* crystalline ScF3 (Pm-3m), etch reaction ScF3(s) + 2 CH4(g) → ScF(CH3)2(g) + 2 HF(g): ωB97M-V//r²SCAN+rVV10 (remark: only r2SCAN+rVV10 has a lab check's verdict) overall reaction energy per atom removed 9.00 eV
* adsorbed layer of H atoms on Si-terminated tetragonal MoSi2(112), supercell area of 1.24 nm²: rev-vdW-DF2 (remark: not checked against measurements; the surface itself rearranges; at best metastable in rev-vdW-DF2; may be far too high, as forms that rebuild the surface were set aside) mean formation energy per adsorbate (23.4 per nm², against H2(g)) 0.01 eV
* free-standing (101) slab of tetragonal (P42/nmc) HfO2 with 5 cation layers, indices based on a 3.6 × 3.6 × 5.2 Å unit cell, +3% in-plane biaxial strain, no adsorbates, symmetry imposed: r²SCAN+rVV10 (remark: not checked against measurements; keeps its phase only while its symmetry is held) effective coordination number in cation layer 1 (counted from the surface, mean of both faces) 5.4, effective coordination number in cation layer 2 (counted from the surface, mean of both faces) 6.4, effective coordination number in cation layer 3 (counted from the surface, mean of both faces) 6.4
* CH3CH(CH3)OH adsorbed on Ru(0001) precovered with 1.3 PhEt per nm², 1.59 nm² cell, PhEt: ethylbenzene: r²SCAN+rVV10//rev-vdW-DF2 (remark: the same calculation in rev-vdW-DF2 missed its lab check on clean surfaces) adsorption energy (negative if bound) -0.93 eV